Simulation summary

formula  case  method  remark  segregation energy from the film center, negative if favorable [eV per Ta]
freestanding (001)-oriented monoclinic Hf0.5Zr0.5O2 (P21/c) thin film with a thickness of 6 cation layers  Hf and Zr in alternate planes, 2×1 cell, bare, doped with 1 Ta for Hf and 1 N for O per 53 Å² cell, dopants in the outermost cation layer at the face with the lower vacuum level before doping  one-shot HSE06 on r2SCAN+rVV10 orbitals and geometries  the same calculation in r2SCAN+rVV10 missed its lab check  -0.649